DFT results

With PBEsol, we obtain for the (100) Zr4ZnIn surface in C2/m (14.6 Å film) an electron work function of 3.60 eV.
Calculations on Cs2Ca2H2ClF3 in Fmmm with HSE06 yield a ρ of 3.408 g/cm^3, an average nearest-neighbor distance of 2.541 angstrom, a lattice constant a of 9.047 angstrom, a unit cell dimension b of 9.484 angstrom, a unit-cell edge length c of 10.01 angstrom and a mean bond length at the F site for 2-fold coordination of 2.275 angstrom.
Calculations on I on the Te site in ordered W0.5Mo0.5S1.5Te0.5 in R3m (1 in 4) with r2SCAN+D3(BJ) yield a lattice constant a of 3.247 angstrom, a unit-cell edge length c of 38.54 angstrom, an average bond length at the dopant site (3 nearest neighbors) of 2.788 angstrom and a volume change per atom of 0.132 %.
Calculations on the (10-10) Zr4CN3 surface in P-3m1 (13.8 Å film) with r2SCAN+D3(BJ)-ATM yield a surface energy γ of 2.58 J/m².
Calculations on USbS in P4/nmm with r²SCAN yield an average DOS within approximately ±0.2 eV of the Fermi level of 0.777 states/eV per atom, a spin polarisation near the Fermi level of 63.72 % and a largest local spin magnetic moment μ_spin of 2.597 Bohr magnetons.
With HISS, we obtain for Cd on the Pd site (site 1 of 4) in CrPd9Ag2 in P4/mmm (1 in 18) (remark: not the ground state) an average DOS within approximately ±0.4 eV of the Fermi level of 0.347 states/eV per atom, a spin polarisation near the Fermi level of 19.43 % and a largest local spin magnetic moment μ_spin of 3.690 Bohr magnetons.
Calculations on ordered Hf1.5Zr0.5Pd in P4mm with r²SCAN yield a lattice constant a of 3.275 angstrom and a unit-cell edge length c of 10.84 angstrom.
Calculations on Bi on the Sn site in ZrSnS4 in Pmn21 (1 in 4) with SCAN+rVV10 yield a substitution energy E_sub of 1.29 eV.
With HSE06, we obtain for Ca3SnSe4 in P4/mmm a calculated VBM–CBM gap of 0.71 eV.
With HSE06, we obtain for Ba2MgSeO6 in Fm-3m a lattice constant a of 7.943 angstrom, a ρ of 6.281 g/cm^3, an average nearest-neighbor distance of 2.048 angstrom and a minimum distance between any two atoms of 1.814 angstrom.
Calculations on Sn3Si2 in Cm with BLYP yield an average DOS within approximately ±0.4 eV of the Fermi level of 0.139 states/eV per atom.
With PBEsol, we obtain for the (010) surface of CoCuInBi in Pmc21 (16.4 Å film) an electron work function of 4.31 eV.